Relaxed structures from a DFT study of MoO2Cl2 adsorbed on a free monolayer of MoSe2

They can include metastable forms and reference structures, such as a clean host or a free molecule. Learned potentials proposed many of the starting structures, and made any amorphous part.

A slab (Cl2Mo17O2Se32), relaxed in r2SCAN+rVV10 with the first atom held:
53
Lattice="13.2216 0 0 -6.6108 11.4502 0 0 0 24" pbc="T T F"
Se 1.653 0.954 5
Se 4.957 0.953 4.998
Se 8.264 0.952 4.997
Se 11.569 0.954 4.997
Se 0 3.817 4.997
Se 3.305 3.815 4.995
Se 6.613 3.815 4.993
Se 9.918 3.816 4.995
Se -1.651 6.68 4.997
Se 1.652 6.679 4.998
Se 4.957 6.68 4.992
Se 8.266 6.678 4.993
Se -3.305 9.543 4.998
Se -0.001 9.543 5.001
Se 3.305 9.542 4.998
Se 6.612 9.543 4.995
Mo 4.96 4.772 6.647
Mo 8.264 4.77 6.65
Mo 6.611 7.631 6.647
Mo -0.003 1.91 6.654
Mo 3.309 1.91 6.655
Mo 6.611 1.908 6.652
Mo 9.916 1.908 6.652
Mo -1.652 4.771 6.652
Mo 1.653 4.77 6.653
Mo -3.305 7.634 6.652
Mo 0 7.634 6.655
Mo 3.306 7.633 6.653
Mo -4.958 10.492 6.655
Mo -1.654 10.497 6.658
Mo 1.652 10.496 6.655
Mo 4.959 10.495 6.653
Se 1.65 0.955 8.305
Se 4.961 0.957 8.313
Se 8.263 0.955 8.31
Se 11.566 0.954 8.311
Se -0.001 3.819 8.311
Se 3.312 3.822 8.305
Se 6.611 3.818 8.306
Se 9.916 3.817 8.308
Se -1.654 6.679 8.31
Se 1.654 6.679 8.311
Se 4.96 6.678 8.306
Se 8.263 6.678 8.306
Se -3.306 9.538 8.313
Se -0.001 9.542 8.313
Se 3.307 9.541 8.311
Se 6.61 9.533 8.305
O 3.284 0.012 11.171
Cl 1.958 2.947 11.62
Cl 6.689 11.152 11.62
Mo 2.036 0.735 12.032
O 2.399 0.525 13.652
